First-principles data

| crystal | functional | remark | 0 K thermochemical threshold energy [eV] |
|---|---|---|---|
| ZrF4⁻ + NH3⁺ ion-pair channel of gas-phase ZrF4(NH3) under electron impact | r2SCAN-D4//ωB97X-D3(BJ) | not checked against measurements | 10.29 |